Calculated properties

Compound & Space group & Case & Method & Remark & Calculated E$_{g}$ [eV] \\
\hline
Pb$_{2}$TiS$_{6}$ & P$\bar{3}$m1 & +1.5% biaxial strain in (0001), no Poisson relaxation & PBE+D3(BJ) & doubtful: the gap is so narrow that the bands may be crossed or inverted & 0.1 \\
CuAu-ordered GaAlN$_{2}$ & P$\bar{4}$m2 & - & LDA & - & 3.0 \\
IrRuNa$_{4}$O$_{6}$ & C2 & - & PBE0@PBE & - & 1.6 \\
LiAgClBr & P3m1 & (10$\bar{1}$0) plane strained biaxially by +1% & HSE06@PBE & - & 3.4 \\
Ni$_{3}$Pd$_{2}$Fe$_{4}$Mn & P4mm & +2.25% strain along [100], no Poisson relaxation & PBE & - & 0.0 \\
Fe$_{3}$Mn & P2/m & - & PBEsol & - & 0.0 \\
ZrGe$_{3}$O$_{8}$ & C2/m & - & PBEsol & - & 1.9 \\
CrMgK$_{2}$F$_{6}$ & I4/mmm & - & PBE0 & - & 5.2 \\